Calculated properties

tetragonal CaAgAl₆ [P4/mmm], Ag(Ca)⁰, 32-atom host supercell, chemical potentials taken from the elemental phases | HSE06 (remark: doubtful: it includes the strain energy of another functional's geometry) | E_form: 2.58 eV
monoclinic InAu₅Sb₂(100) slab [P2₁/m], 9.7 Å thin film | HSE12s | density of states N(E) averaged over approximately E_F ± 0.2 eV: 0.342 states/eV per atom
tetragonal ZrIrPt₂ [P4/mmm], Na(Zr), 1 in every 8 substituted | r2SCAN | ΔE_sub: 3.92 eV
hexagonal Ti₄GeN₃ [P6₃/mmc], Sn(Ge), with 16.7% tin | r2SCAN | lattice parameter a: 3.012 Å | unit-cell parameter c: 22.86 Å | doped-site bond distance d_avg, averaged over the 12 nearest neighbours: 2.913 Å | ΔV/V (per-atom volumes): 1.146 %